Computed values

r2SCAN+rVV10 gives the band of the O-H stretch of hydrogen-bonded OH bonded to two Zn (one mode per cell) at the reacting site after the step O-H* + O-WF5* → (O)2WF4* + HF (earlier: WF6 binds at O-H and loses F as HF) on amorphous InGaZnO4 with 6.9 OH/nm² (1.2 nm² cell) (remark: such values missed their lab check in r2SCAN+rVV10; one small patch, and a learned potential made the glass; the product may have lower forms; rough for a hydrogen-bonded group) an anharmonic wavenumber (Morse estimate) of 3406 cm-1.
r2SCAN+rVV10 predicts that the band of the antisymmetric N-H stretch of weakly hydrogen-bonded NH2 bonded to Si (3 modes per cell) at the reacting site before the step N-H* + Si(nPr)(OMe)3 → N-Si(nPr)(OMe)2* + MeOH on β-Si3N4(0001) with 6.0 NH2 and 6.0 NH per nm² (1.5 nm² cell) (remark: such values missed their lab check in r2SCAN+rVV10; rough for a hydrogen-bonded group) has an anharmonic wavenumber (Morse estimate) of 3441 cm-1.
r2SCAN+rVV10 predicts that the band of the O-H stretch of hydrogen-bonded OH bonded to Si (one mode per cell) at the reacting site before the step O-HfCl3* + MeOH → O-HfCl2(OMe)* + HCl (earlier: HfCl4 binds at O-H and loses Cl as HCl) on hydroxylated α-cristobalite SiO2(101) (single silanols, 4.9 OH/nm²) (1.6 nm² cell) (remark: such values missed their lab check in r2SCAN+rVV10; rough for a hydrogen-bonded group) has an anharmonic wavenumber (Morse estimate) of 3417 cm-1.